First-principles data

| crystal | space group | functional | bulk modulus K [GPa] | measured |
|---|---|---|---|---|
| Pb5S4Se | Immm | DFT (PBE) | 52 | - |
| La3O4Zn | P-43m | MACE-MPA-0 (machine-learned potential) | 79 | - |
| Cd4SSe3 | P-43m | PET-MAD-S 1.6 (machine-learned potential) | 51 | - |
| In2Al6As5N3 | Pm | PET-MAD-S 1.6 (machine-learned potential) | 93 | - |
| CaOPbSr2 | P4/mmm | MACE-MPA-0 (machine-learned potential) | 47 | - |
| Li | Fm-3m | rSCAN | 13 | Li (Im-3m): bulk modulus = 11.556 GPa (isothermal, piston-cylinder compression) |
| NaCl-type CHf | - | SevenNet-0 (machine-learned potential) | 257 | bulk modulus = 242 GPa (B1 NaCl, 298 K) |
| AgAl4Ni3 | R-3m | DFT (PBE) | 130 | - |
| InN6Sc5 | C2/m | SevenNet-l3i5 (machine-learned potential) | 190 | - |
| AuPt | P4/mmm | optB88-vdW | 191 | - |
| Al10As12GaIn | Amm2 | SevenNet-l3i5 (machine-learned potential) | 63 | - |
| MgAl2Se4 | Fd-3m | SevenNet-l3i5 (machine-learned potential) | 65 | - |
| CsPbBr2Cl | P4/mmm | DFT (PBEsol) | 23 | - |
| Al2GaInO6 | Cm | SevenNet-l3i5 (machine-learned potential) | 151 | - |
| K3NaO6Se2 | P-3 | SevenNet-l3i5 (machine-learned potential) | 28 | - |
| PtCuAl4 | P4/mmm | DFT (PBEsol) | 118 | - |
| WMoGe2Si2 | C2/m | PET-MAD-S 1.6 (machine-learned potential) | 185 | - |
| CdGa2In2MgO8 | Pm | MACE-MPA-0+D3(BJ) (machine-learned potential) | 145 | - |
| CaF6Sr2 | P-3m1 | PET-MAD-S 1.6+D3(BJ) (machine-learned potential) | 78 | - |
| CsPbBrCl2 | P4/mmm | DFT (PBE) | 21 | - |
| Co4HfSi4Zr | Cmmm | DFT (PBE) | 188 | - |
| CdO4Zn3 | P-43m | SevenNet-l3i5 (machine-learned potential) | 122 | - |
| Cd2PSbSr | P3m1 | MACE-MPA-0 (machine-learned potential) | 42 | - |
| MoN2Ta | P-3m1 | DFT (PBEsol) | 365 | - |